DFT results

Formula  Symmetry  System  Functional  Remark  Result
BrCl₅Na₆  #10  neutral Na-site vacancy (site 3 of 4), 24-site supercell, all Δμ = 0 relative to the elemental phases  RPBE  doubtful: it includes the strain energy of another functional's geometry  E_f 4.4 eV
Ge3Si7  Cm  Sb substituting for Ge (site 2 of 2), 1 in 9  DFT (PBEsol)  doubtful: it includes the strain energy of another functional's geometry  substitution energy E_sub 0.9 eV